First-principles data

According to DD-PBE0 on HSE06 geometries, Ga on In's site next to N on O's site in bixbyite In2O3 [Ia-3] (charge +2, spin 1/2, on the In site with 6 O at a mean 2.19 Å, about C1 symmetry, nucleus: In with 6 O at 2.13 to 2.34 Å, 3.32 Å from the atom with the most spin) (remark: the isotropic part lacks core polarization) has an indium-115 isotropic HFC constant of 78.4 MHz and a ¹¹⁵In dipolar hyperfine coupling T (A∥ = A_iso + 2T) of 7.81 MHz.

At the PBEsol on HSE06 geometries level, a pair made of a P-site vacancy and substitutional N on the P site in zinc blende InP [F-43m] (charge 0, spin 1/2, about C1 symmetry, nucleus: In with 1 N at 2.23 Å and 3 P at 2.58 to 2.59 Å, 3.72 Å from the atom with the most spin) (remark: this charge is never the stable one; the isotropic part lacks core polarization) shows an indium-115 isotropic HFC constant of 228 MHz and a ¹¹⁵In dipolar hyperfine coupling T (A∥ = A_iso + 2T) of 8.20 MHz.